Computed values

La<sub>3</sub>Pd<sub>4</sub>In<sub>2</sub> in C2/m was studied in r2SCAN, where its states at the Fermi level equals 0.63 per eV per atom.
Within r2SCAN, YNiGa<sub>2</sub> in Cmcm is found to have a states at the Fermi level of 0.35 per eV per atom.
Within r2SCAN, CaPt<sub>2</sub>InGe in P4/nmm is found to have a states at the Fermi level of 0.49 per eV per atom.
Within r2SCAN, Cu<sub>4</sub>Ag in Pmmn is found to have a states at the Fermi level of 0.27 per eV per atom.
Within r2SCAN, ZrZn<sub>5</sub> in P6/mmm is found to have a states at the Fermi level of 0.33 per eV per atom.
Within r2SCAN, Gd2Be2GeSi in P-6m2 is found to have a states at the Fermi level of 0.40 per eV per atom.
MgZrSb2 in P-3m1 was studied in r2SCAN+rVV10, where its states at the Fermi level equals 0.32 per eV per atom.
Within r2SCAN, Sc<sub>4</sub>HfZr<sub>3</sub> in Pmn2<sub>1</sub> is found to have a states at the Fermi level of 1.22 per eV per atom.
Hf<sub>5</sub>O<sub>2</sub> in C2/c was studied in r2SCAN, where its states at the Fermi level equals 0.26 per eV per atom.
La<sub>6</sub>Pt<sub>2</sub>In in C2/m was studied in r2SCAN, where its states at the Fermi level equals 0.84 per eV per atom.
Within r2SCAN, ZrTaV<sub>2</sub>Ge<sub>2</sub> in P4mm is found to have a states at the Fermi level of 0.42 per eV per atom.
NbCo<sub>3</sub>In<sub>2</sub> in P4/mmm was studied in r2SCAN, where its states at the Fermi level equals 0.46 per eV per atom.
Within r2SCAN, V<sub>4</sub>Mo<sub>2</sub>Ga<sub>3</sub>C<sub>3</sub> in C2/c is found to have a states at the Fermi level of 0.53 per eV per atom.
Hf<sub>3</sub>Te<sub>2</sub> in I4/mmm was studied in r2SCAN+rVV10, where its states at the Fermi level equals 0.38 per eV per atom.
Within r2SCAN, Ca<sub>2</sub>ZnIn<sub>2</sub> in C2/m is found to have a states at the Fermi level of 0.54 per eV per atom.
Y<sub>6</sub>ZnSe<sub>5</sub> in C2/m was studied in r2SCAN, where its states at the Fermi level equals 0.32 per eV per atom.
Within r2SCAN+U+rVV10, AgMnI4 in I-4 is found to have a states at the Fermi level of 0.68 per eV per atom.
Within r2SCAN, Sc<sub>2</sub>FeSn<sub>2</sub> in C2/m is found to have a states at the Fermi level of 0.49 per eV per atom.
Within r2SCAN, ζ-MnZn<sub>13</sub> is found to have a states at the Fermi level of 0.21 per eV per atom.
Within r2SCAN, NbPtGe in Pnma is found to have a states at the Fermi level of 0.53 per eV per atom.
Within r2SCAN, LaFe<sub>2</sub>B<sub>6</sub> in Immm is found to have a states at the Fermi level of 0.29 per eV per atom.
La<sub>2</sub>Co<sub>3</sub>Sn<sub>5</sub> in Ibam was studied in r2SCAN, where its states at the Fermi level equals 0.54 per eV per atom.
TiPtSi in Pnma was studied in r2SCAN, where its states at the Fermi level equals 0.14 per eV per atom.
PdPtAgAl in P4mm was studied in r2SCAN, where its states at the Fermi level equals 0.25 per eV per atom.
Within r2SCAN, Cs2TlF6 in Fm-3m is found to have a states at the Fermi level of 0.84 per eV per atom.
Within r2SCAN, Y<sub>3</sub>PtAgAuIn<sub>3</sub> in P-6 is found to have a states at the Fermi level of 0.35 per eV per atom.
Within r2SCAN+U, MgMn2GaO6 in P1 is found to have a states at the Fermi level of 0.018 per eV per atom.
Sr2PtSn3 in Cm was studied in r2SCAN, where its states at the Fermi level equals 0.30 per eV per atom.
Within r2SCAN+rVV10, NiAuGa<sub>2</sub>Te<sub>4</sub> in I-4 is found to have a states at the Fermi level of 0.21 per eV per atom.
Within r2SCAN, La<sub>2</sub>Ni<sub>4</sub>AgSb<sub>3</sub> in P-4m2 is found to have a states at the Fermi level of 0.44 per eV per atom.
Ca2Ir2ZnAl3 in Cm was studied in r2SCAN, where its states at the Fermi level equals 0.47 per eV per atom.
Within r2SCAN, WPt<sub>4</sub>Cu in C2/m is found to have a states at the Fermi level of 0.53 per eV per atom.